Calculated properties

With PBEsol (partly with r2SCAN force constants) + T-matrix and Boltzmann transport, we obtain for a Li interstitial in magnesium monoxide (MgO) (defect charge +1, carrier-phonon scattering not included) (remark: the same calculation in r2SCAN missed its lab check on dopants that give free carriers; the defect's scattering is probably a little low) a lattice heat conductivity for 1 × 10¹⁷ defects per cubic centimetre at room temperature of 54.2 W/m·K, a κ$_{L}$ at room temperature with 1 × 10¹⁸ defects/cm³ of 54.0 W/m·K, a lattice heat conductivity for 1 × 10¹⁹ defects per cubic centimeter at room temperature of 52.4 W/m·K, a phononic thermal conductivity at room temperature with 1 × 10²⁰ defects per cubic centimeter of 42.0 W/m·K and a lattice thermal conductivity at room temperature for a defect concentration of 1 × 10²¹ cm⁻³ of 22.0 W/m·K.
With r2SCAN-D4//PBE0-D3(BJ), we obtain for the gas-phase reaction ZnCl2(C2H4) → ZnCl2 + C2H4 (remark: not checked against measurements; a ligand is only loosely held) a DH_298 (bond dissociation enthalpy) of 34.0 kJ mol⁻¹.
With DFT-PBEsol, we obtain for a single Ti atom adsorbed on clean TaC(100) (unreacted with the surface) (remark: the same calculation in r2SCAN+rVV10 missed its lab check) an E$_{bind}$ vs. free atom (> 0 if bound) of 4.33 eV.
Calculations on a Hf atom (bonded to 4 O at 1.88 to 2.28 Å and 1 Ta at 3.08 Å; 3.0 Å into the monoclinic HfO2(001) from the electrode's outer plane) in a stack of (001)-oriented monoclinic HfO$_{2}$ between (001)-oriented TaC electrodes with LAK ΔSCF on r2SCAN geometries (remark: atoms' shifts narrowly missed their lab check; one small model of the interface; a final state screened by an electron from the metal, up to 1 eV under the poorly screened one; the oxide's binding energies are probably too high) yield a shift in Hf 4f core-electron binding energy (CEBE) on going from HfF$_{4}$ gas (vacuum-level zero) to the solid (Fermi-level zero) of -9.13 eV.
With optB88-vdW//PBE0-D3(BJ), we obtain for the gas-phase reaction Mo((CH3)3CN)2(N(CH3)2)2 → MoH((CH3)3CN)2(N(CH3)2) + CH3NCH2 (remark: not checked against measurements) a molar enthalpy of reaction at 298 K of 149.8 kJ mol⁻¹.
With DFT (LDA), we obtain for wurtzite AlN alloyed with La at 8.33% of the cation sites ((0001) film, -2% biaxial strain, one Al$_{44}$La$_{4}$N$_{48}$ SQS, single-domain) (remark: the same calculation in r2SCAN+rVV10 missed its lab check) an out-of-plane d$_{33}$,f of a substrate-clamped film of 3.58 pm/V.
With DFT-r2SCAN, we obtain for Ir (space group Fm-3m) (under a constant hydrostatic pressure of 8 GPa, in tension along [100], other stresses relaxed, stress and strain counted from the hydrostatic state) (remark: not checked against measurements; approximate; only a few wavevectors were tested) a σ$_{true}$ at first loss of stability (by phonon softening) of 45.4 GPa and a tensile engineering strain at first instability of 11.3 %.
With rev-vdW-DF2//r2SCAN+rVV10, we obtain for the reaction H* + H* → H2(g) (recombinative desorption) at neighbouring atoms of two dimers in one row (Ge-H and Ge-H) on H-covered Ge(001)-2×1, with one P atom as the first atom's partner in its dimer (no H on P, 2.56 nm² cell) (remark: not checked against measurements) a reaction energy including product desorption of 1.04 eV, a reaction energy to the adsorbed products, before desorption of 0.99 eV and an energy required to desorb the gaseous product of 0.06 eV.
Calculations on an In atom (bonded to 5 O; 3.79 Å from the defect) at an O vacancy (charge +2; the missing O was bonded to 2 In and 1 Ga; nearest metals Ga at 1.7 Å, In at 2.5 Å, In at 2.7 Å, Zn at 3.1 Å and In at 3.4 Å) in amorphous InGaZnO$_{4}$ with a low mass density of 4.75 g cm⁻³ with HSE06 on r2SCAN geometries (remark: such values missed their lab check, which had only other elements; a learned potential made the glass) yield a C_Q(¹¹⁵In) of 209 MHz.
Calculations on InP (F-43m) with Sn on 3.12% of the In sites (6.1×10²⁰ cm⁻³) (periodic array of neutral dopants, at the undoped r2SCAN+rVV10 lattice) with DFT-r2SCAN (remark: the same calculation in HSE06 missed its lab check) yield a [m$_{opt}$(SOC) − m$_{opt}$(no SOC)]/m$_{opt}$(no SOC) for the rigid-band pristine host with the same number of electrons of 1 %.
With rev-vdW-DF2//r2SCAN+rVV10, we obtain for butanoic acid adsorbed on bare Ru(0001) (1.01 nm² cell) (remark: this method missed its lab check on desorption) a molecular adsorption energy (negative if bound) of -1.04 eV.
With r2SCAN-D4//PBE0-D3(BJ), we obtain for the gas-phase reaction Al(N(CH3)2)2F → Al(N(CH3)2)F + N(CH3)2 (remark: not checked against measurements) a molar enthalpy of reaction at 298 K of 349.8 kJ mol⁻¹.
With DFT-r2SCAN, we obtain for an O atom (bonded to 3 In; 2.72 Å from the defect) at an O vacancy (charge +2; the missing O was bonded to 4 In; nearest metals In at 2.5 Å, In at 2.6 Å, In at 2.6 Å, In at 2.8 Å and In at 3.3 Å) in amorphous In2O3 (remark: such values missed their lab check; a learned potential made the glass) a ¹⁷O quadrupole coupling constant (C_Q) of 5.79 MHz and a η (EFG) of 0.51.
Calculations on an ordered monolayer of the phosphonic acid C10H6F17O3P (R-PO(OH)2 → RPO3H* + H*, R = 1H,1H,2H,2H-perfluorodecyl, H* on a surface anion) on clean (001) surface of monoclinic HfO$_{2}$ (molecules packed at 2.53 per nm², 2 to a cell) with rev-vdW-DF2 (remark: protons moved, so the layer isn't quite the equation's product; includes a rearrangement of the surface) yield a count of tail torsion angles in the gauche state of 0 per cell, a mean number of adsorbate–substrate bonds of 4 per molecule and an average distance from the adsorbate's O to the surface Hf atoms it is bonded to of 2.25 Å.
Calculations on polar orthorhombic (Pca21) ZrO$_{2}$ with Mg on 3.12% of the cation sites and compensating vacancies on 1.56% of the O sites (biaxially strained (-3%) (001) film, one Zr$_{31}$MgO$_{63}$ special quasi-random supercell, monodomain state, direction 1 the long axis and direction 3 the polar axis, with P measured from fluorite) with DFT-r2SCAN (remark: not checked against measurements) yield a second-order elastic constant C11 of 439 GPa, a second-order elastic constant C22 of 380 GPa, a second-order elastic constant C33 of 416 GPa, a second-order elastic constant C23 of 160 GPa, a second-order elastic constant C13 of 137 GPa and a second-order elastic constant C12 of 209 GPa.
With r2SCAN+rVV10//rev-vdW-DF2, we obtain for CO adsorbed on Pt(111) (remark: the same calculation in rev-vdW-DF2 missed its lab check) a chemisorption or physisorption energy (negative if bound) of -2.15 eV and a ΔE$_{form}$ with CH$_{4}$, H$_{2}$O and H$_{2}$ gases as the energy reference of 0.92 eV.